Relaxed structures from a DFT study of these cases:
- an O vacancy with 2 N in place of 2 O beside it near the interface of Al2O3 on Al0.25Ga0.75N(0001)
- an O vacancy near the interface of Al2O3 on Al0.25Ga0.75N(0001)

They can include metastable forms and reference structures, such as a clean host or a free molecule. Learned potentials proposed many of the starting structures, and made any amorphous part.

A periodic cell (Al71Ga56H4N77O76, charge +2), relaxed in r2SCAN:
284
Lattice="11.4785 0 0 -0.4415 11.47 0 -0.3357 -0.4538 23.5157" pbc="T T T"
N 3.464 0.89 0.022
N 5.557 3.179 0.066
N 2.51 4.014 0.118
N 10.924 4.798 0.117
N 7.816 5.493 0.082
N 0.784 10.091 0.072
N 0.333 1.686 0.207
N 8.7 2.399 0.171
N 4.685 6.293 0.213
N 6.895 8.593 0.198
N 6.511 0.162 0.33
N 1.709 7.086 0.292
N 3.918 9.328 0.256
N 9.09 10.927 0.346
N 10.012 7.846 0.355
Al 5.148 1.453 0.735
Ga 2.16 2.189 0.718
Ga 7.325 3.721 0.699
Ga 10.454 3.01 0.757
Ga 4.295 4.472 0.772
Ga 1.194 5.26 0.807
Ga 9.545 6.001 0.82
Ga 6.512 6.766 0.789
Ga 2.542 10.625 0.766
Ga 10.936 11.339 0.815
Al 8.257 0.718 0.896
Al 3.46 7.577 0.857
Ga 0.329 8.357 0.864
Ga 8.636 9.098 0.915
Al 5.635 9.834 0.865
N 5.149 1.384 2.687
N 2.13 2.165 2.702
N 10.493 2.966 2.718
N 7.377 3.722 2.708
N 4.294 4.486 2.741
N 2.531 10.659 2.733
N 8.218 0.675 2.779
N 1.217 5.298 2.765
N 9.59 6.007 2.783
N 6.502 6.791 2.755
N 3.379 7.552 2.75
N 0.371 8.299 2.809
N 8.7 9.082 2.837
N 5.638 9.881 2.759
N 10.928 11.363 2.762
Al 3.417 0.923 3.341
Ga 5.614 3.181 3.322
Ga 2.521 3.966 3.346
Al 6.479 0.17 3.352
Ga 0.346 1.69 3.359
Ga 8.716 2.467 3.362
Ga 10.932 4.739 3.392
Ga 7.812 5.496 3.372
Ga 4.731 6.277 3.367
Al 1.662 7.037 3.385
Ga 10.049 7.802 3.397
Ga 6.928 8.572 3.421
Ga 3.848 9.358 3.361
Ga 0.789 10.106 3.406
Ga 9.145 10.882 3.405
N 6.503 0.156 5.258
N 3.383 0.881 5.261
N 0.294 1.707 5.32
N 8.768 2.464 5.327
N 5.63 3.198 5.287
N 2.523 3.964 5.303
N 7.796 5.532 5.339
N 4.781 6.299 5.339
N 1.65 7.021 5.286
N 3.828 9.373 5.321
N 10.916 4.695 5.358
N 10.018 7.824 5.36
N 6.971 8.543 5.385
N 0.81 10.108 5.356
N 9.155 10.817 5.363
Ga 8.271 0.664 5.924
Ga 5.153 1.41 5.897
Ga 2.079 2.178 5.949
Ga 7.398 3.716 5.916
Ga 4.297 4.483 5.889
Ga 9.597 6.011 5.934
Al 6.515 6.793 5.931
Ga 3.406 7.571 5.925
Ga 5.618 9.848 5.936
Al 2.532 10.617 5.936
Ga 11.374 -0.099 5.964
Al 10.492 2.945 5.958
Ga 1.21 5.245 5.969
Ga 0.336 8.309 5.952
Al 8.714 9.068 5.954
N 5.144 1.42 7.845
N 4.252 4.458 7.835
N 2.554 10.581 7.84
N -0.071 -0.078 7.923
N 8.279 0.687 7.881
N 2.043 2.21 7.928
N 10.489 2.89 7.868
N 7.426 3.676 7.885
N 9.611 5.986 7.89
N 6.522 6.784 7.854
N 3.418 7.605 7.888
N 0.345 8.284 7.907
N 8.726 9.067 7.871
N 5.583 9.845 7.909
N 1.248 5.216 7.952
Ga 5.611 3.2 8.437
Ga 4.714 6.256 8.383
Ga 6.497 0.188 8.488
Ga 3.378 0.901 8.506
Al 0.317 1.665 8.539
Al 8.746 2.423 8.465
Al 2.552 3.945 8.502
Ga 10.915 4.695 8.534
Ga 7.845 5.483 8.455
Ga 10.061 7.77 8.524
Ga 6.948 8.6 8.487
Al 3.839 9.359 8.486
Ga 0.789 10.068 8.549
Ga 9.185 10.87 8.501
Ga 1.676 7.032 8.555
N 8.766 2.436 10.347
N 4.725 6.219 10.317
N 6.463 0.205 10.432
N 5.592 3.221 10.372
N 2.643 3.952 10.417
N 3.845 9.397 10.399
N 9.194 10.851 10.443
N 3.347 0.861 10.47
N 0.281 1.653 10.478
N 10.882 4.675 10.502
N 7.784 5.486 10.46
N 10.07 7.728 10.465
N 0.818 10.007 10.513
N 1.74 7.018 10.563
N 6.902 8.638 10.56
Ga 6.45 6.798 10.812
Ga 7.383 3.637 10.943
Ga 5.095 1.473 11.029
Al 10.445 2.898 11.048
Al 4.377 4.495 10.988
Ga 1.246 5.185 10.987
Ga 3.555 7.593 10.998
Ga 8.785 9.081 11.023
Al 5.548 9.967 11.016
Ga 8.271 0.658 11.069
Ga 2.056 2.195 11.066
Al 2.509 10.585 11.11
Ga -0.077 -0.194 11.177
Ga 9.559 5.982 11.2
Ga 0.349 8.218 11.219
H 8.297 0.617 12.604
O 4.9 4.746 12.715
O 4.682 7.512 12.684
O 5.235 10.246 12.732
O 7.316 3.262 12.766
O 1.147 4.98 12.79
O 9.167 9.008 12.828
O 4.669 1.952 12.865
O 10.357 2.896 12.862
O 2.491 10.782 12.881
O 1.795 2.386 12.959
N 8.828 6.109 12.985
O -0.267 10.774 12.99
O 0.211 7.841 13.107
Al 5.669 3.297 13.65
Al 0.426 3.574 13.657
Al 4.281 6.092 13.724
Al 8.361 7.76 13.717
Al 5.328 8.801 13.748
Al 8.751 2.781 13.764
Al 3.984 11.032 13.895
Al 3.214 2.23 13.994
Al 0.841 6.346 13.997
Al 10.679 9.25 13.956
O 2.646 6.44 14.206
Al 1.115 11.193 14.161
O 10.962 5.127 14.452
O 8.676 1.216 14.634
N 6.892 8.429 14.579
O 4.106 3.544 14.798
O 5.549 0.456 14.922
O 3.125 0.668 14.911
Al 9.257 5.569 14.89
O 4.143 9.469 14.868
O 9.644 7.502 14.973
O 0.445 0.793 15.096
O 6.617 2.882 15.126
O 8.922 3.843 15.113
O 0.744 9.663 15.089
O 9.472 10.153 15.15
Al 10.171 0.422 15.298
O 4.881 6.404 15.333
O 0.967 3.34 15.353
Al 7.068 1.088 15.5
O 7.533 5.795 15.682
Al 7.915 9.528 15.787
O 0.971 6.29 15.957
Al 2.761 6.47 16.024
Al 6.446 7.181 15.994
Al 0.028 4.781 16.223
Al 7.422 4.071 16.255
Al 4.595 0.841 16.448
O 7.247 10.994 16.44
Al 4.314 3.944 16.534
Al 0.585 1.97 16.554
Al 4.06 9.157 16.592
O 2.608 8.141 16.674
Al 1.031 9.05 16.712
O 10.321 1.372 16.76
O 9.941 5.691 16.803
Al 9.636 7.453 16.909
O 8.004 8.172 16.927
O 6.22 1.388 17.129
O 3.824 2.325 17.115
O 3.154 5.153 17.195
O 5.348 8.073 17.218
O 5.886 4.379 17.273
O 10.859 8.694 17.28
O 3.975 10.753 17.359
O -0.086 3.512 17.522
O 8.507 3.745 17.698
Al 7.195 0.278 17.987
O 1.552 1.348 17.978
Al 9.613 2.419 17.958
O 1.551 9.796 18.312
Al 9.071 5.258 18.583
O 8.52 1.125 18.663
Al 3.261 2.258 18.802
O 9.669 7.085 18.842
Al 5.051 7.612 18.918
Al 10.3 9.268 18.909
Al 1.543 -0.077 19.064
Al 5.847 4.551 19.074
Al 2.861 5.286 19.136
O 5.921 10.707 19.139
O -0.625 10.968 19.105
O 2.118 3.628 19.207
O 4.594 5.94 19.228
O 1.562 6.586 19.201
O 8.696 10.022 19.207
Al 0.295 3.411 19.328
O 3.72 8.754 19.262
Al 4.103 10.597 19.276
O 10.591 2.1 19.449
O 3.389 0.546 19.491
O 10.622 4.854 19.527
Al 1.907 8.383 19.49
Al 9.876 0.428 19.576
O 4.783 3.169 19.55
O 7.495 5.126 19.588
Al -0.255 6.61 19.729
Al 7.129 9.576 19.728
O 6.477 7.998 19.809
O 0.068 8.459 19.945
O 1.559 -0.358 21.001
O 2.981 5.111 21.144
O 0.532 3.547 21.216
O 3.954 10.535 21.212
O 9.301 0.543 21.298
O 6.681 1.984 21.26
O 2.013 8.559 21.321
O 3.375 2.226 21.45
Al 5.188 2.853 21.399
O 5.744 4.689 21.415
O 8.902 3.766 21.479
Al 7.553 5.049 21.506
O 10.783 6.31 21.48
O 7.235 9.663 21.5
Al 3.145 0.391 21.552
O 7.99 6.84 21.623
O 4.795 7.562 21.599
Al 0.445 9.513 21.629
Al 2.222 3.599 21.736
Al 10.564 4.471 21.702
O 10.005 9.205 21.659
Al 8.311 2.041 21.786
Al 6.595 7.99 21.76
Al 4.417 5.825 21.854
Al 3.63 8.914 21.9
Al 9.59 7.475 22.045
Al 8.732 10.405 22.038
H -0.014 1.211 22.7
H 6.205 -0.308 22.819
H 1.342 6.657 22.786

A periodic cell (Al71Ga56H4N77O76, charge +2), relaxed in r2SCAN:
284
Lattice="11.4785 0 0 -0.4415 11.47 0 -0.3357 -0.4538 23.5157" pbc="T T T"
N 3.469 0.901 0.017
N 5.558 3.19 0.061
N 2.51 4.023 0.12
N 10.924 4.809 0.113
N 7.816 5.505 0.078
N 0.785 10.1 0.065
N 0.335 1.696 0.202
N 8.699 2.412 0.165
N 4.686 6.304 0.212
N 6.896 8.603 0.194
N 6.514 0.173 0.325
N 1.711 7.096 0.287
N 3.921 9.338 0.253
N 9.092 10.937 0.341
N 10.012 7.857 0.35
Al 5.152 1.464 0.731
Ga 2.162 2.196 0.716
Ga 7.326 3.732 0.695
Ga 10.455 3.019 0.752
Ga 4.298 4.482 0.77
Ga 1.193 5.27 0.804
Ga 9.544 6.012 0.816
Ga 6.514 6.778 0.786
Ga 2.544 10.636 0.761
Ga 10.938 11.348 0.809
Al 8.26 0.729 0.891
Al 3.461 7.588 0.854
Ga 0.331 8.367 0.859
Ga 8.638 9.109 0.911
Al 5.638 9.846 0.862
N 5.153 1.393 2.682
N 2.134 2.173 2.697
N 10.497 2.974 2.711
N 7.381 3.73 2.704
N 4.299 4.494 2.737
N 3.382 7.562 2.745
N 2.535 10.67 2.727
N 8.222 0.684 2.774
N 1.22 5.308 2.76
N 9.594 6.016 2.777
N 6.506 6.801 2.751
N 0.374 8.309 2.803
N 8.704 9.093 2.832
N 5.642 9.891 2.754
N 10.931 11.373 2.756
Al 6.484 0.18 3.347
Al 3.423 0.933 3.337
Ga 5.618 3.188 3.318
Ga 2.524 3.975 3.34
Ga 0.35 1.699 3.354
Ga 8.72 2.474 3.358
Ga 10.936 4.748 3.385
Ga 7.816 5.505 3.366
Ga 4.735 6.286 3.361
Al 1.665 7.046 3.379
Ga 10.053 7.812 3.39
Ga 6.933 8.582 3.416
Ga 3.852 9.368 3.355
Ga 0.794 10.117 3.4
Ga 9.149 10.893 3.401
N 6.51 0.164 5.252
N 3.392 0.89 5.257
N 0.301 1.715 5.315
N 8.775 2.469 5.323
N 5.637 3.202 5.283
N 2.529 3.971 5.294
N 10.922 4.7 5.349
N 7.803 5.538 5.332
N 4.788 6.307 5.332
N 1.655 7.029 5.278
N 3.834 9.383 5.314
N 0.817 10.118 5.348
N 10.024 7.833 5.352
N 6.978 8.552 5.377
N 9.161 10.827 5.36
Ga 8.274 0.67 5.926
Ga 5.162 1.415 5.899
Ga 2.086 2.186 5.944
Ga 7.405 3.721 5.908
Ga 4.303 4.489 5.879
Ga 9.606 6.019 5.922
Al 6.523 6.802 5.921
Ga 3.411 7.58 5.916
Ga 0.343 8.321 5.942
Al 8.721 9.077 5.948
Ga 5.625 9.857 5.93
Al 2.539 10.627 5.93
Ga 11.382 -0.09 5.96
Al 10.499 2.952 5.953
Ga 1.216 5.252 5.959
N 5.157 1.419 7.85
N 4.26 4.461 7.824
N 6.535 6.791 7.842
N 2.562 10.592 7.832
N -0.06 -0.068 7.92
N 8.281 0.69 7.884
N 2.053 2.217 7.923
N 10.497 2.895 7.864
N 7.436 3.678 7.875
N 1.254 5.22 7.938
N 9.625 5.993 7.876
N 3.426 7.614 7.875
N 0.353 8.297 7.894
N 8.736 9.076 7.865
N 5.594 9.85 7.899
Ga 5.621 3.204 8.429
Ga 7.86 5.485 8.432
Ga 4.723 6.263 8.362
Ga 6.502 0.181 8.51
Ga 3.387 0.909 8.508
Al 0.329 1.674 8.536
Al 8.755 2.425 8.461
Al 2.56 3.953 8.493
Ga 10.924 4.7 8.526
Ga 1.679 7.039 8.535
Ga 10.073 7.778 8.511
Ga 6.958 8.609 8.478
Al 3.849 9.371 8.48
Ga 0.802 10.076 8.546
Ga 9.196 10.88 8.496
N 8.777 2.433 10.345
N 4.739 6.226 10.289
N 5.605 3.227 10.363
N 2.649 3.965 10.408
N 7.808 5.482 10.431
N 3.854 9.413 10.378
N 9.211 10.863 10.438
N 6.466 0.182 10.467
N 3.358 0.875 10.473
N 0.297 1.667 10.477
N 10.888 4.681 10.497
N 1.731 7.021 10.528
N 10.086 7.734 10.451
N 0.835 10.017 10.512
N 6.923 8.631 10.553
Ga 6.474 6.789 10.75
Ga 7.397 3.643 10.926
Ga 5.11 1.479 11.03
Al 10.455 2.906 11.044
Al 4.388 4.508 10.968
Ga 1.25 5.197 10.973
Ga 3.537 7.603 10.96
Ga 8.806 9.089 11.005
Ga 8.28 0.656 11.074
Ga 2.071 2.21 11.069
Al 5.553 9.929 11.068
Al 2.531 10.595 11.114
Ga -0.056 -0.179 11.172
Ga 9.565 5.993 11.187
Ga 0.363 8.226 11.206
H 8.322 0.625 12.609
O 4.399 7.503 12.644
O 4.876 4.758 12.699
O 7.342 3.308 12.757
O 1.167 5.021 12.787
O 9.264 9.042 12.796
O 5.235 10.072 12.784
O 4.706 2.001 12.853
O 10.379 2.917 12.859
O 2.533 10.814 12.889
O 1.828 2.416 12.973
N 8.822 6.163 12.964
O -0.212 10.832 12.989
O 0.269 7.874 13.116
Al 5.697 3.34 13.631
Al 0.448 3.597 13.654
Al 4.188 6.073 13.707
Al 8.406 7.837 13.692
Al 8.768 2.809 13.758
Al 5.249 8.555 13.866
Al 10.741 9.312 13.938
Al 4.049 10.923 13.893
Al 3.274 2.235 13.977
Al 0.81 6.36 14.009
Al 1.603 -0.22 14.173
O 10.942 5.157 14.431
O 2.606 6.308 14.414
N 6.973 8.547 14.542
O 8.692 1.245 14.623
O 4.124 3.589 14.801
O 5.565 0.438 14.89
O 3.149 0.7 14.933
Al 9.221 5.61 14.854
O 4.105 9.435 14.918
O 5.118 6.79 14.965
O 9.66 7.512 14.969
O 0.467 0.837 15.106
O 6.631 2.896 15.109
O 8.932 3.876 15.107
O 0.778 9.715 15.097
O 9.525 10.194 15.128
Al 10.191 0.462 15.29
O 0.921 3.387 15.373
Al 7.069 1.1 15.479
O 7.529 5.816 15.686
Al 7.958 9.598 15.75
Al 6.556 7.288 15.96
O 0.788 6.341 16.058
Al 7.417 4.093 16.245
Al -0.083 4.775 16.223
Al 2.511 6.462 16.183
Al 4.571 0.822 16.41
O 7.287 11.045 16.438
Al 0.576 1.997 16.568
Al 4.287 3.917 16.55
Al 4.037 9.122 16.629
O 2.547 8.145 16.739
Al 1.009 9.132 16.737
O 10.317 1.382 16.77
O 9.87 5.702 16.824
Al 9.656 7.482 16.892
O 8.025 8.226 16.902
O 6.19 1.391 17.101
O 3.799 2.312 17.113
O 5.859 4.403 17.245
O 3.166 5.176 17.198
O 5.345 8.029 17.206
O 10.845 8.752 17.283
O 3.963 10.746 17.353
O -0.131 3.522 17.534
O 8.479 3.747 17.698
Al 7.182 0.306 17.974
O 1.529 1.378 18.007
Al 9.598 2.431 17.965
O 1.552 9.84 18.334
Al 9.056 5.279 18.567
O 8.501 1.146 18.672
Al 3.244 2.264 18.803
O 9.679 7.13 18.841
Al 5.062 7.611 18.914
Al 10.276 9.268 18.929
Al 1.523 -0.051 19.092
Al 5.843 4.563 19.054
O 5.909 10.73 19.126
O -0.638 10.975 19.13
O 2.107 3.648 19.198
Al 2.866 5.292 19.193
O 4.594 5.947 19.242
O 1.571 6.595 19.204
O 3.726 8.759 19.236
O 8.68 10.045 19.214
Al 0.28 3.424 19.332
Al 4.091 10.61 19.261
O 3.384 0.561 19.497
O 10.574 2.113 19.461
O 4.772 3.19 19.538
O 10.608 4.878 19.523
Al 1.912 8.399 19.483
Al 9.858 0.438 19.578
O 7.483 5.15 19.575
Al -0.255 6.627 19.727
Al 7.112 9.607 19.731
O 6.48 8.02 19.806
O 0.077 8.473 19.944
O 1.556 -0.337 21.013
O 6.677 1.999 21.249
O 0.529 3.568 21.213
O 2.981 5.119 21.152
O 3.954 10.542 21.202
O 9.291 0.556 21.301
O 2.021 8.574 21.313
O 3.372 2.242 21.445
Al 5.187 2.868 21.396
O 5.743 4.699 21.417
Al 3.15 0.403 21.549
O 8.896 3.783 21.473
Al 7.549 5.062 21.501
O 10.786 6.326 21.479
O 7.223 9.683 21.503
O 7.989 6.853 21.617
O 4.796 7.573 21.594
O 10.001 9.215 21.647
Al 0.448 9.524 21.624
Al 2.216 3.606 21.746
Al 10.558 4.487 21.701
Al 8.306 2.054 21.78
Al 6.595 8.004 21.757
Al 4.423 5.837 21.857
Al 3.634 8.927 21.9
Al 9.589 7.487 22.042
Al 8.729 10.416 22.034
H -0.011 1.218 22.695
H 6.209 -0.298 22.814
H 1.343 6.667 22.781

A periodic cell (Al71Ga56H4N77O76, charge +2), relaxed in r2SCAN:
284
Lattice="11.4785 0 0 -0.4415 11.47 0 -0.3357 -0.4538 23.5157" pbc="T T T"
N 3.486 0.891 0.021
N 5.575 3.181 0.069
N 2.525 4.009 0.126
N 10.94 4.801 0.117
N 7.834 5.498 0.081
N 0.8 10.093 0.066
N 0.35 1.687 0.201
N 8.714 2.404 0.165
N 4.705 6.296 0.21
N 6.914 8.595 0.195
N 6.53 0.165 0.325
N 1.729 7.087 0.283
N 10.031 7.848 0.342
N 3.94 9.332 0.258
N 9.108 10.926 0.342
Al 5.168 1.454 0.733
Ga 2.177 2.184 0.719
Ga 10.47 3.01 0.749
Ga 7.343 3.725 0.695
Ga 4.313 4.475 0.768
Ga 1.21 5.262 0.803
Ga 9.562 6.006 0.815
Ga 6.531 6.77 0.786
Al 3.479 7.58 0.85
Ga 2.559 10.627 0.76
Ga 10.952 11.34 0.808
Al 8.275 0.721 0.889
Ga 0.348 8.358 0.854
Ga 8.657 9.098 0.908
Al 5.657 9.838 0.863
N 5.168 1.387 2.683
N 2.149 2.165 2.699
N 10.511 2.967 2.709
N 7.395 3.724 2.704
N 4.314 4.488 2.736
N 6.52 6.796 2.75
N 3.397 7.556 2.742
N 2.55 10.664 2.726
N 8.236 0.679 2.772
N 1.235 5.302 2.758
N 9.608 6.012 2.776
N 0.39 8.304 2.799
N 8.718 9.088 2.829
N 5.658 9.886 2.755
N 10.945 11.367 2.754
Al 6.499 0.175 3.347
Al 3.438 0.926 3.336
Ga 5.633 3.182 3.317
Ga 2.54 3.968 3.336
Ga 0.364 1.693 3.351
Ga 8.734 2.468 3.355
Ga 10.95 4.741 3.378
Ga 7.829 5.5 3.363
Ga 4.75 6.281 3.357
Al 1.68 7.041 3.373
Ga 10.068 7.808 3.384
Ga 6.947 8.577 3.413
Ga 3.867 9.363 3.351
Ga 0.807 10.112 3.395
Ga 9.162 10.888 3.397
N 6.521 0.162 5.253
N 3.406 0.888 5.256
N 0.314 1.712 5.311
N 8.786 2.465 5.319
N 5.649 3.199 5.282
N 2.544 3.966 5.292
N 10.933 4.695 5.342
N 7.813 5.535 5.329
N 4.8 6.303 5.328
N 1.667 7.026 5.273
N 10.035 7.833 5.344
N 3.846 9.38 5.31
N 0.829 10.118 5.344
N 6.989 8.549 5.375
N 9.172 10.826 5.356
Ga 8.285 0.668 5.925
Ga 5.175 1.413 5.901
Ga 2.099 2.18 5.939
Al 10.509 2.946 5.945
Ga 7.417 3.716 5.905
Ga 4.318 4.487 5.876
Ga 1.228 5.247 5.946
Ga 9.617 6.017 5.907
Al 6.533 6.799 5.918
Ga 3.425 7.577 5.908
Ga 0.354 8.32 5.93
Al 8.732 9.077 5.939
Ga 5.636 9.856 5.926
Al 2.552 10.625 5.925
Ga -0.086 -0.091 5.955
N 4.274 4.464 7.822
N 6.543 6.791 7.842
N 2.574 10.594 7.827
N -0.053 -0.065 7.915
N 8.288 0.689 7.886
N 5.168 1.423 7.855
N 2.064 2.213 7.919
N 10.505 2.89 7.856
N 7.447 3.675 7.872
N 1.264 5.214 7.927
N 9.634 5.994 7.858
N 3.436 7.614 7.867
N 0.359 8.302 7.881
N 8.743 9.08 7.855
N 5.6 9.853 7.896
Ga 5.632 3.208 8.434
Ga 7.874 5.482 8.418
Ga 4.729 6.265 8.365
Ga 6.51 0.181 8.514
Ga 3.399 0.909 8.509
Al 0.339 1.675 8.535
Al 8.764 2.424 8.461
Al 2.574 3.948 8.477
Ga 10.927 4.698 8.499
Ga 1.685 7.04 8.507
Ga 10.077 7.779 8.488
Ga 6.965 8.614 8.464
Al 3.857 9.369 8.476
Ga 0.813 10.084 8.529
Ga 9.204 10.882 8.493
N 8.788 2.438 10.347
N 4.747 6.24 10.301
N 5.615 3.24 10.372
N 2.662 3.962 10.391
N 7.826 5.485 10.413
N 10.083 7.74 10.425
N 3.856 9.407 10.373
N 9.217 10.867 10.435
N 6.471 0.18 10.476
N 3.371 0.879 10.478
N 0.309 1.673 10.482
N 10.888 4.682 10.467
N 1.722 7.018 10.494
N 6.927 8.633 10.543
N 0.845 10.032 10.494
Ga 6.496 6.789 10.707
Ga 7.411 3.652 10.921
Ga 1.248 5.186 10.895
Ga 5.123 1.488 11.037
Al 10.467 2.917 11.046
Al 4.389 4.519 10.98
Ga 3.518 7.601 10.963
Ga 8.806 9.092 10.994
Ga 8.289 0.659 11.075
Ga 2.085 2.213 11.071
Ga 0.361 8.246 11.14
Al 5.554 9.921 11.066
Al 2.541 10.596 11.111
Ga -0.051 -0.177 11.17
Ga 9.576 5.999 11.167
H 8.33 0.654 12.61
O 4.813 4.772 12.722
O 1.165 4.996 12.719
O 4.165 7.478 12.715
O 7.36 3.358 12.759
O 9.249 9.024 12.783
O 5.216 10.006 12.781
O 4.733 2.022 12.857
O 10.406 2.962 12.866
O 2.537 10.81 12.889
O 1.861 2.43 12.987
N 8.89 6.156 12.968
O 0.277 7.894 13.043
O -0.212 10.815 12.982
Al 5.711 3.375 13.635
Al 0.492 3.583 13.672
Al 8.395 7.817 13.685
Al 8.783 2.826 13.762
Al 4.045 6.031 13.774
Al 0.814 6.37 13.799
Al 5.188 8.483 13.873
Al 10.716 9.3 13.937
Al 4.056 10.885 13.895
Al 3.31 2.219 13.988
Al 1.601 -0.244 14.174
O -0.418 5.296 14.533
N 6.944 8.509 14.521
O 8.705 1.256 14.62
O 2.443 6.241 14.565
O 4.139 3.595 14.819
O 5.57 0.429 14.869
O 3.153 0.685 14.938
Al 9.264 5.635 14.869
O 5.066 6.78 14.941
O 4.093 9.419 14.932
O 9.679 7.547 14.961
O 0.461 0.818 15.097
O 6.676 2.899 15.094
O 9.019 3.889 15.101
O 0.764 9.688 15.095
O 9.498 10.183 15.102
Al 10.182 0.44 15.289
O 0.887 3.371 15.399
Al 7.077 1.091 15.464
O 7.502 5.788 15.586
Al 7.94 9.565 15.735
Al 6.535 7.249 15.934
Al 7.46 4.093 16.233
Al -0.104 4.752 16.307
Al 4.578 0.796 16.404
Al 2.39 6.4 16.351
O 7.287 11.025 16.419
Al 0.561 1.958 16.573
Al 4.327 3.901 16.574
Al 4.021 9.087 16.639
O 0.737 6.22 16.685
O 2.52 8.13 16.745
O 10.316 1.309 16.793
O 9.76 5.692 16.806
Al 0.995 9.133 16.756
Al 9.669 7.482 16.919
O 8.015 8.186 16.881
O 6.2 1.376 17.081
O 3.817 2.292 17.11
O 5.903 4.4 17.245
O 5.338 7.991 17.198
O 3.237 5.148 17.259
O 10.816 8.798 17.284
O 3.971 10.723 17.349
O -0.188 3.447 17.552
O 8.485 3.712 17.698
Al 7.192 0.291 17.959
O 1.536 1.354 18.003
Al 9.615 2.403 17.972
O 1.564 9.833 18.347
Al 9.064 5.261 18.562
O 8.501 1.126 18.68
Al 3.243 2.247 18.792
O 9.713 7.125 18.838
Al 5.08 7.596 18.915
Al 10.286 9.253 18.953
Al 1.53 -0.064 19.106
Al 5.869 4.555 19.054
O 5.918 10.723 19.117
O 2.105 3.621 19.204
Al 2.904 5.257 19.227
O 3.747 8.751 19.232
O 8.687 10.032 19.218
O -0.627 10.957 19.169
Al 0.279 3.397 19.344
O 4.632 5.936 19.282
O 1.646 6.581 19.306
Al 4.102 10.601 19.255
O 3.396 0.553 19.497
O 10.572 2.087 19.491
O 4.778 3.19 19.531
O 10.628 4.865 19.504
Al 1.939 8.386 19.501
Al 9.859 0.417 19.586
O 7.507 5.139 19.578
Al -0.207 6.603 19.707
Al 7.116 9.606 19.736
O 6.497 8.015 19.804
O 0.104 8.455 19.944
O 1.576 -0.338 21.024
O 0.54 3.553 21.223
O 3.02 5.073 21.168
O 3.977 10.537 21.201
O 9.291 0.539 21.309
O 6.687 1.991 21.253
O 2.043 8.587 21.327
Al 5.197 2.862 21.386
O 5.771 4.682 21.424
O 3.395 2.226 21.452
O 8.914 3.773 21.476
Al 7.571 5.053 21.504
O 10.804 6.307 21.466
O 7.231 9.675 21.508
Al 3.172 0.392 21.552
O 8.007 6.843 21.616
O 4.814 7.566 21.6
O 10.016 9.204 21.639
Al 0.466 9.521 21.624
Al 10.575 4.479 21.708
Al 8.32 2.044 21.778
Al 2.229 3.581 21.754
Al 6.613 7.995 21.756
Al 4.45 5.825 21.852
Al 3.658 8.925 21.906
Al 9.613 7.472 22.029
Al 8.741 10.401 22.036
H 0.006 1.209 22.694
H 6.223 -0.306 22.814
H 1.36 6.657 22.777
